{"compound": "ZrMoCN", "space_group": "P3m1", "method": "PET-OMat-S (machine-learned potential)", "VRH shear modulus G [GPa]": 132.5, "Hill-averaged Young's modulus [GPa]": 339.8, "elastic stiffness constant C11 [GPa]": 454.0, "elastic stiffness constant C12 [GPa]": 165.1, "elastic stiffness constant C13 [GPa]": 155.6, "elastic stiffness constant C33 [GPa]": 485.2}
{"compound": "monoclinic Ga3P2As", "space_group": "No. 8", "system": "neutral antisite Ga on the As sublattice (Ga_As) (site 2 of 2), 36-atom host supercell, chemical potentials taken from the elemental phases", "method": "PET-OMat-S (machine-learned potential)", "ΔE_f [eV]": 2.06}
{"compound": "In3As2Sb", "space_group": "I-4m2", "method": "PBEsol", "enthalpy of formation [eV atom⁻¹]": -0.14}
{"compound": "monoclinic ordered Mg0.75Zn0.25O(010) surface", "space_group": "No. 12", "system": "slab thickness = 7.6 Å", "method": "rigid-ion Morse (force field)", "γ_surf [J/m2]": 2.00}
{"compound": "Cd5Hg3SSeTe6", "space_group": "P1", "method": "r2SCAN", "conduction-band effective mass [m0]": 0.04}
{"compound": "orthorhombic ordered Ge0.5Si0.5O2", "space_group": "No. 65", "system": "neutral interstitial F atom (F_i), cell size N_atoms = 24", "method": "r2SCAN+rVV10", "calculated gap between the highest occupied and lowest unoccupied levels [eV]": 2.247}
{"compound": "rhombohedral ordered Cs0.5Rb0.5H(11-20) surface", "space_group": "No. 166", "system": "slab thickness = 6.4 Å", "method": "PBEsol", "electron affinity [eV]": 1.15}
{"compound": "Ba2NiWO6", "space_group": "Fm-3m", "method": "PBEsol", "enthalpy of formation [eV atom⁻¹]": -2.41}